crystal; case; method; remark; result
silicon-I; point defect C_Si, charge 0, Td symmetry, local vibrational mode: the only one, 3-fold degenerate; HSE06 at r2SCAN's lattice; -; harmonic mode frequency ω (64-site supercell, Brillouin zone sampled at one point) 614 cm-1
α-cristobalite SiO2(101) surface with 4.9 single silanol groups per nm²; gain peak (mostly the O-H stretch of OH bonded to Si) in the infrared difference spectrum (after less before, reacting groups only, field normal to the surface, 20 cm-1 line width) of the step O-H* + SiMe3Cl → O-SiMe2Cl* + CH4, 1.6 nm² surface cell; r2SCAN+rVV10; "such values missed their lab check in r2SCAN+rVV10; the product may have lower forms"; harmonic frequency 3785 cm-1